First-principles data

We ran r²SCAN on SrMg3Si4O12 [C2] and found that its bulk modulus is 110 GPa.
When In3CrO6 [R-3] is calculated with r²SCAN, the bulk modulus is 179 GPa.
We ran r²SCAN on La2TiN3 [C2/c] and found that its bulk modulus is 126 GPa.
When Zr2CN [R-3m] is calculated with r²SCAN, the bulk modulus is 247 GPa.